Calculated properties

* Ti5MoGa3 in P6_3/mcm: DFT-r2SCAN Drude plasma frequency 1.79 eV, Fermi-surface rms average of v_F 1.78 ×10⁵ m/s, resistivity–mean free path product (ρλ) 30.4 ×10⁻¹⁶ Ω m², lowest Drude plasma frequency 1.66 eV, ω_p,max 2.03 eV, resistivity × MFP along the best axis 23.7 ×10⁻¹⁶ Ω m²
* Sc5IrZn4 in P4/mmm: DFT-r2SCAN C11 110 GPa, C12 101 GPa, C13 77.1 GPa, C33 126 GPa, C44 78.3 GPa, C66 74.3 GPa
* TaNi12Ga3 in P4/mmm: DFT-r2SCAN N(E_F) 0.50 per eV per atom
* Ni14RhCu in Amm2: DFT-r2SCAN local magnetic moment on Rh 0.68 Bohr magnetons, local magnetic moment on Cu 0.04 Bohr magnetons
* Ca2NiPt2 in Immm: DFT-r2SCAN real dielectric function ε_1(633 nm) -1.6, ε_2 at 633 nm 14
* Mg2HfRh4Sn in P4/mmm: DFT-r2SCAN per-atom electron population of the occupied Hf(5d) states 2.9, band center ε_5d − E_F of occupied Hf states -3.38 eV, per-atom electron population of the occupied Rh(4d) states 8.6, band center ε_4d − E_F of occupied Rh states -2.95 eV, per-atom electron population of the occupied Sn(5s) states 1.3, band center ε_5s − E_F of occupied Sn states -8.92 eV
* Hf2MnGa6 in C2/m: DFT-r2SCAN computed E_gap with SO coupling 0.00 eV
* ZrV6Ge6 in P6/mmm: DFT-r2SCAN real dielectric function ε_1(633 nm) 4.1, ε_2 at 633 nm 19
* K2Cu2TiTe4 in C222: r2SCAN+rVV10 shifted to the HSE06 gap static refractive index n(0) 2.74, electronic contribution to the dielectric constant 7.50, n at 589 nm 3.61, long-wavelength birefringence 0.097, refractive-index anisotropy at 589 nm 0.170, direct optical absorption onset E_onset at 1 μm⁻¹ 1.87 eV
* La5Zn2O2 in Ima2: r2SCAN+rVV10 ρ × λ (worst axis) 51.8 ×10⁻¹⁶ Ω m²
* CaVO2 in R-3m: r2SCAN+U m_e* in the ab plane 2.5 mₑ, m_e* along c 1.8 mₑ
* gamma-silicon nitride: DFT-r2SCAN V_zz at the N nucleus 2.94 ×10²¹ V/m², EFG asymmetry parameter η at the N site 0.00, unsigned quadrupole coupling constant (QCC) of N 1.45 MHz, highest-frequency N NQR line 1.09 MHz
* Tl2CdGeBr6 in R3: r2SCAN+rVV10 computed smallest same-k valence-to-conduction gap with SOC 2.48 eV
* CsLi2Cl2F in Cmcm: r2SCAN+rVV10 mean atomic volume 23.6 A^3/atom
* Rb3TlCl6 in P2_1/c: r2SCAN+rVV10 nearest-neighbour bond length d(Tl–Cl) 2.55 angstrom, nearest-neighbour bond length d(Rb–Cl) 3.11 angstrom
* LaNiSb in P6_3/mmc: DFT-r2SCAN B_0 88 GPa
* ScHf4Fe5 in P4/mmm: DFT-r2SCAN interband part of Im ε(ω) at a photon energy of 3 eV 23, interband part of Im ε(ω) at a photon energy of 5 eV 12
* AgGeCl3 in R3c: DFT-r2SCAN r²SCAN energy gap without spin-orbit interaction 3.40 eV
* La2Ir2Ga in C2/c, 193Ir Mössbauer spectrum: DFT-r2SCAN δ(Ir) relative to metallic Ir 1.46 mm/s
* TbCoH6 in R-3m: DFT-r2SCAN nearest-neighbour bond length d(Co–H) 1.50 angstrom, nearest-neighbour bond length d(Tb–H) 2.38 angstrom
* LiY4CuO8 in Cmmm: DFT-HSE06 computed minimum direct band gap 2.43 eV, computed E_gap with SO coupling 2.11 eV
* Gd3Bi2O8 in Cm: DFT-r2SCAN per-atom electron population of the occupied Bi(6p) states 1.3, occupied Bi 6p band center relative to the valence band maximum -4.53 eV, per-atom electron population of the occupied O(2p) states 4.9, occupied O 2p band center relative to the valence band maximum -2.95 eV
* AuS in C2/m: r2SCAN+rVV10 average Bader charge of Au 0.30 e, average Bader charge of S -0.30 e
* PrBiCu2O2S2 in P4mm: DFT-r2SCAN conduction-band effective mass 0.31 mₑ